ScGa₂F₉ in P3̄m1, trigonal was studied in LDA (remark: doubtful: it includes the strain energy of another functional's geometry), where its alloy formation enthalpy from the Pm3̄m parent compounds ScF₃ and GaF₃ equals -12.37 meV/atom.